Calculated properties

We ran r2SCAN+rVV10 on Rb3Mg2Cl2F9 in I4/mmm and found that its theoretical density is 3.66 g cm⁻³, its ΔE vs. competing phases is 19 meV atom⁻¹ and its cohesive energy is 3.82 eV atom⁻¹.
When FeB-type EuCu is calculated with r2SCAN+U, the valence energy difference E(3+) − E(2+) is 0.82 eV per ion and the divalent-to-trivalent volume collapse is 13.2 %.
When HoLuSc2O6 in Amm2 is calculated with optB86b-vdW, the theoretical density is 7.50 g cm⁻³.
When LaRuC2 in Amm2 is calculated with r2SCAN, the volume per atom is 15.2 Å³/atom.
We ran HSE06 on elpasolite Cs2NaLuF6 and found that its computed direct band gap is 9.03 eV.
When V2SiB2 in Pmmn (no spin) is calculated with PBE, the theoretical density is 5.20 g cm⁻³, the cohesive energy is 6.26 eV atom⁻¹ and the N(E_F) is 0.32 per eV per atom.
When TlInS2-II is calculated with r2SCAN+rVV10, the net magnetic moment μ is 0.00 Bohr magnetons per atom.
When Cr2VS4 in C2/m is calculated with r2SCAN, the theoretical density is 4.01 g cm⁻³, the ΔE vs. competing phases is -34 meV atom⁻¹ and the cohesive energy is 4.51 eV atom⁻¹.
We ran r2SCAN on Na2Al3Ti2O9 in Cm and found that its maximum local moment m_max is 0.32 μ_B, its saturation magnetization is 0.00 T and its ferromagnetic stabilization energy relative to the lowest competing magnetic order is -5 meV per magnetic atom.
When a (110)-oriented surface of beta-brass (CuZn) in Pm-3m is calculated with r2SCAN, the surface energy γ is 1.35 J m-2.
We ran r2SCAN+U on Ba3AgCoFeO8 in Cm (remark: the magnetic order is undecided) and found that its maximum local moment m_max is 3.26 μ_B, its saturation magnetization is 0.43 T and its ferromagnetic stabilization energy relative to the lowest competing magnetic order is 0.4 meV per magnetic atom.
When Ba2MnO3 in C2221 is calculated with r2SCANh, the heat of formation is -2.57 eV atom⁻¹.
When PbCuF8 in C2/m is calculated with r2SCAN, the net magnetic moment μ is 0.00 Bohr magnetons per atom.
When ErMg2 in I4/mmm is calculated with PBE, the theoretical density is 4.68 g cm⁻³, the ΔE vs. competing phases is 23 meV atom⁻¹ and the N(E_F) is 0.86 per eV per atom.
When KNaAg2(CO3)2 in Cm is calculated with PBEsol, the volume per atom is 13.7 Å³/atom.
We ran G0W0 with the Bethe-Salpeter equation (from r2SCAN) on AgAl3S5 in P1 and found that its lowest direct exciton energy (G0W0+BSE) is 4.10 eV and its computed exciton binding energy included in the optical gap is 0.35 eV.